| formula | symmetry | case | method | energy relative to the P1 order with 50% unlike pairs [meV/atom] |
|---|---|---|---|---|
| InGa3Al2P2As4 | P1 | P1 site ordering, fraction of unlike pairs = 43% | GFN1-xTB (tight binding) | 5.017 |